Computed values

formula; space group; method; remark; result
Sc8Se7S5; C2; r2SCAN; -; "hole eff. mass (directional harmonic avg.) 0.395 mₑ; isotropic shear modulus μ (Hill approximation) 37.80 GPa; VRH-averaged elastic modulus E 92.42 GPa; Γ-point frequency of the computational cell's topmost phonon branch 332.4 cm^-1; energy relative to the composition-weighted average of Sc2S3 and Sc2Se3 in their Fddd forms 7.959 meV/atom; Poisson's ratio (Hill) 0.223"
MnCd2Se3; P63mc; HISS; not the ground state; "hole eff. mass (directional harmonic avg.) 0.365 mₑ; largest single-site spin moment (m_max) 4.641 μ_B"
YKFr2Cl6; Fm-3m; r2SCAN; doubtful; hole eff. mass (directional harmonic avg.) 2.493 mₑ
K2CaZrS4; P2/m; PBEsol; -; "hole eff. mass (directional harmonic avg.) 0.548 mₑ; isotropic shear modulus μ (Hill approximation) 29.37 GPa; VRH-averaged elastic modulus E 72.59 GPa; Poisson's ratio (Hill) 0.236; aggregate compressional wave velocity VP 5.396 km/s"
HgAg2GeS4; I-42m; r2SCAN; -; "hole eff. mass (directional harmonic avg.) 0.274 mₑ; Γ-point frequency of the computational cell's topmost phonon branch 370.8 cm^-1"
SnPdYLi; F-43m; PBEsol; -; "hole eff. mass (directional harmonic avg.) 0.259 mₑ; isotropic shear modulus μ (Hill approximation) 52.32 GPa; VRH-averaged elastic modulus E 132.0 GPa; C11 138.0 GPa; C12 69.05 GPa"
CuAg2PS4; I-4; PBEsol; -; "hole eff. mass (directional harmonic avg.) 0.808 mₑ; isotropic shear modulus μ (Hill approximation) 16.00 GPa; VRH-averaged elastic modulus E 44.85 GPa; C11 97.83 GPa; C12 71.11 GPa"
BiPS2I2; Pm; N12; doubtful; hole eff. mass (directional harmonic avg.) 0.983 mₑ
Cs2SnCl4I2; I4/mmm; r2SCAN; -; "hole eff. mass (directional harmonic avg.) 1.223 mₑ; Γ-point frequency of the computational cell's topmost phonon branch 279.4 cm^-1"
CaSr2Se3; P-3m1; OFR2; -; hole eff. mass (directional harmonic avg.) 0.441 mₑ
Al2B4N5As; R3; r2SCAN; -; "hole eff. mass (directional harmonic avg.) 1.172 mₑ; isotropic shear modulus μ (Hill approximation) 130.2 GPa; VRH-averaged elastic modulus E 323.4 GPa; C11 502.2 GPa; C12 136.1 GPa"
GaTaOCl4; C2; optB88-vdW; -; hole eff. mass (directional harmonic avg.) 0.738 mₑ